third transition state in the aqueous cleavage of the Ge-Ge bond of Ge(GeH3)(OH)2-GeH3 (a cluster model of germanium) by water (helped by NH3), 3 further explicit waters, etchant at 1 mol/L, associative path; at this point: H transfer | ωB97M-V/SMD//B3LYP-D4 | intrinsic atomic orbital charge on the central Ge: 1.31 e | intrinsic atomic orbital charge on the leaving Ge: -0.09 e
second intermediate in the aqueous oxidation of the Ge-Si bond of GeH(GeH3)2-SiH3 (a cluster model of SiGe) by HO2⁻, 3 further explicit waters, etchant at 1 mol/L, multistep oxidation; at this point: with the bond broken and nothing in its place | ωB97M-V/SMD//B3LYP-D4 | intrinsic atomic orbital charge on the central Ge: -0.41 e | intrinsic atomic orbital charge on the leaving Si: 1.00 e
the second intermediate in the aqueous cleavage of the Ge-Ge bond of Ge(GeH3)(OH)2-GeH3 (a cluster model of germanium) by HF with acetic acid, 3 further explicit waters, etchant at 1 mol/L, its parts already together, associative path; at this point: with the bond broken and a new group on the center | ωB97M-V/SMD//B3LYP-D4 | intrinsic atomic orbital charge on the central Ge: 1.39 e | intrinsic atomic orbital charge on the leaving Ge: -0.37 e | Ge-F Wiberg bond order (new bond): 0.62
second transition state for NH₃-assisted hydrolysis of the Ge–Si bond in the SiGe cluster model GeH₂(SiH₃)-SiH₃ in aqueous solution, 3 further explicit waters, etchant at 1 mol/L, direct path with no adduct; at this point: H transfer | ωB97M-V/SMD//B3LYP-D4 | intrinsic atomic orbital charge on the central Ge: 0.63 e | intrinsic atomic orbital charge on the leaving Si: 0.03 e
the second intermediate in the aqueous oxidation of the Ge-Si bond of Ge(OSiH3)3-SiH3 (a cluster model of SiGe under its native oxide) by peracetic acid, 3 further explicit waters, etchant at 1 mol/L, multistep oxidation; at this point: with the bond broken and nothing in its place | ωB97M-V/SMD//B3LYP-D4 | intrinsic atomic orbital charge on the central Ge: 0.87 e | intrinsic atomic orbital charge on the leaving Si: 1.03 e
third transition state in the aqueous cleavage of the Ge-Ge bond of Ge(GeH3)(OH)2-GeH3 (a cluster model of germanium) by water, 3 further explicit waters, in pure water, associative path; at this point: 2 H transfers | ωB97M-V/SMD//B3LYP-D4 | intrinsic atomic orbital charge on the central Ge: 1.34 e | intrinsic atomic orbital charge on the leaving Ge: -0.33 e
the second transition state in the aqueous cleavage of the Ge-H bond of Ge(GeH3)2(OH)-H (a cluster model of germanium) by F⁻, 3 further explicit waters, etchant at 1 mol/L, direct path with no adduct; at this point: H transfer | ωB97M-V/SMD//B3LYP-D4 | intrinsic atomic orbital charge on the central Ge: 0.94 e | intrinsic atomic orbital charge on the leaving H: -0.43 e
the intermediate in the aqueous cleavage of the Ge-Si bond of GeH2(SiH3)-SiH3 (a cluster model of SiGe) by OH⁻, 3 further explicit waters, etchant at 1 mol/L, direct path with no adduct; at this point: with the bond broken and a new group on the center | ωB97M-V/SMD//B3LYP-D4 | intrinsic atomic orbital charge on the central Ge: 0.63 e | intrinsic atomic orbital charge on the leaving Si: -0.27 e | Ge-O Wiberg bond order (new bond): 0.72
second intermediate in the aqueous cleavage of the Ge-Ge bond of Ge(GeH3)(OH)2-GeH3 (a cluster model of germanium) by water (helped by ethylenediamine), 3 further explicit waters, etchant at 1 mol/L, associative path; at this point: with the bond broken and a new group on the center | ωB97M-V/SMD//B3LYP-D4 | intrinsic atomic orbital charge on the central Ge: 1.34 e | intrinsic atomic orbital charge on the leaving Ge: -0.41 e
second intermediate along the reaction coordinate for Ge–Sn cleavage by HF₂⁻ in water (GeSn modeled as a GeH₂(OH)-SnH₃ cluster), 3 further explicit waters, etchant at 1 mol/L, direct path with no adduct; at this point: with the bond broken and a new group on the center | ωB97M-V/SMD//B3LYP-D4 | intrinsic atomic orbital charge on the central Ge: 1.24 e | intrinsic atomic orbital charge on the leaving Sn: -0.20 e
the third transition state in the aqueous cleavage of the Ge-Ge bond of GeH2F-GeH3 (a cluster model of germanium) by water, 3 further explicit waters, in pure water, associative path; at this point: H transfer | ωB97M-V/SMD//B3LYP-D4 | intrinsic atomic orbital charge on the central Ge: 1.26 e | intrinsic atomic orbital charge on the leaving Ge: -0.18 e
intermediate in the aqueous cleavage of the Ge-Ge bond of GeH2(GeH3)-GeH3 (a cluster model of germanium) by OH⁻ with N(CH3)4⁺, 3 further explicit waters, etchant at 1 mol/L, its parts already together, direct path with no adduct; at this point: with the bond broken and a new group on the center | ωB97M-V/SMD//B3LYP-D4 | intrinsic atomic orbital charge on the central Ge: 0.67 e | intrinsic atomic orbital charge on the leaving Ge: -0.40 e | Ge-O Wiberg bond order (new bond): 0.72
first intermediate in the aqueous oxidation of the Ge-Ge bond of GeF3-GeH3 (a cluster model of germanium) by H2O2, 3 further explicit waters, etchant at 1 mol/L, multistep oxidation; at this point: with the bond broken and nothing in its place | ωB97M-V/SMD//B3LYP-D4 | intrinsic atomic orbital charge on the central Ge: 1.02 e | intrinsic atomic orbital charge on the leaving Ge: 0.83 e
third transition state in the aqueous cleavage of the Ge-Ge bond of Ge(OH)2-Ge on an edge of a ten-atom cage cut from germanium and capped with H, as on a (100) face (a cluster model of germanium) by HF, 3 further explicit waters, etchant at 1 mol/L, associative path; at this point: H transfer | ωB97M-V/SMD//B3LYP-D4 | intrinsic atomic orbital charge on the central Ge: 1.38 e | intrinsic atomic orbital charge on the leaving Ge: -0.40 e
the intermediate in the aqueous cleavage of the Ge-Ge bond of Ge(GeH3)2(OH)-GeH3 (a cluster model of germanium) by water, 3 further explicit waters, in pure water, direct path with no adduct; at this point: with the bond broken and a new group on the center | ωB97M-V/SMD//B3LYP-D4 | intrinsic atomic orbital charge on the central Ge: 0.86 e | intrinsic atomic orbital charge on the leaving Ge: -0.30 e
third transition state in the aqueous cleavage of the Ge-Ge bond of GeH(GeH3)F-GeH3 (a cluster model of germanium) by HF2⁻, 3 further explicit waters, etchant at 1 mol/L, associative path; at this point: 2 H transfers | ωB97M-V/SMD//B3LYP-D4 | intrinsic atomic orbital charge on the central Ge: 1.13 e | intrinsic atomic orbital charge on the leaving Ge: -0.19 e